Computed values

At the r2SCAN+rVV10 level, the reaction TaCl5 → TaCl4* + Cl* on bare Ru(0001) (1.01 nm² cell) (remark: not checked against measurements) shows a reaction energy from the separated reactants to the adsorbed products, with the surface annealed of -4.80 eV.
According to rev-vdW-DF2, the F-transfer step from adsorbed MoF4 to the Mo(110) surface, MoF4* → MoF3* + F* (remark: this method puts whole depositions too far uphill) has an energy change of the surface reaction, each species adsorbed on its own of -0.10 eV.